First-principles data

Within HSE, ordered MnSn0.5Ge0.5 [#107] (+3% biaxial strain in the (001) plane) is found to have a density of states within about 0.2 eV of the Fermi energy of 0.204 states/eV per atom, a mean Fermi velocity ⟨vF⟩ of 2.184 10⁵ m/s, a strain-induced change in total energy of 17.65 meV/atom and an average in-plane stress (tensile positive) of 6.289 GPa.
Within DFT-LDA, ZrSi [#65] is found to have a density of states within about 0.2 eV of the Fermi energy of 0.462 states/eV per atom and a mean Fermi velocity ⟨vF⟩ of 4.871 10⁵ m/s.